We ran DFT (r2SCAN) on Zr6Ga2C [P21/c] (remark: the magnetic order is undecided) and found that its largest local moment is 0.08 μ_B, its μ_0M_s is 0.07 T and its absolute value of the spin polarization at EF is 17 %.